r2SCAN+rVV10 predicts that a short-circuited Ru(0001)/wurtzite Al₀.₈₆B₀.₁₄N(0001)/Ru(0001) capacitor (thickness 8 cation planes, ordered alloy with minority-cation zigzag chains, hcp Ru at the film's in-plane lattice, single-domain, layers numbered from the interface with negative bound charge (P pointing away from it)) (remark: not checked against measurements; an interface reacted) has an out-of-plane polar cation–anion displacement δz in cation plane 1 of 0.59 Å, an out-of-plane polar cation–anion displacement δz in cation plane 2 of 0.57 Å, an out-of-plane polar cation–anion displacement δz in cation plane 3 of 0.57 Å, an out-of-plane polar cation–anion displacement δz in cation plane 4 of 0.57 Å, an out-of-plane polar cation–anion displacement δz in cation plane 5 of 0.57 Å and an out-of-plane polar cation–anion displacement δz in cation plane 6 of 0.57 Å. r2SCAN+rVV10 gives the short-circuited Ru(0001)/Pca2_1-HfO₂(111)/Ru(0001) heterostructure (6 cation planes thick, hcp Ru strained to fit the film, abrupt single-domain model, polarization counted from cubic fluorite, polarized from bottom to top, with one O vacancy just under cation plane 2 from the bottom (by its place in the cubic fluorite), on a site that is fourfold in the bulk, one per 45 Å², neutral cell, planes counted from the interface that the polarization points away from) (remark: not checked against measurements) an out-of-plane polar cation–anion displacement δz in cation plane 1 of -0.07 Å, an out-of-plane polar cation–anion displacement δz in cation plane 2 of 0.20 Å, an out-of-plane polar cation–anion displacement δz in cation plane 3 of 0.22 Å, an out-of-plane polar cation–anion displacement δz in cation plane 4 of 0.22 Å, an out-of-plane polar cation–anion displacement δz in cation plane 5 of 0.22 Å and an out-of-plane polar cation–anion displacement δz in cation plane 6 of 0.28 Å.